Within rev-vdW-DF2, single-layer ZrS2 stacked on polar single-layer In2Te3 with the α-In2Se3 structure (2×2 on (√3×√3)R30°, polar layer strained, dipole toward ZrS2 minus dipole away from ZrS2) (remark: not checked against measurements; rough, as the gap is nearly or fully closed) is found to have an ESP step change (top-side vacuum minus bottom-side vacuum) of 1.107 V and a variation of the average electric potential at the ZrS2 atomic positions, measured from the corresponding polar-layer average of 0.274 V.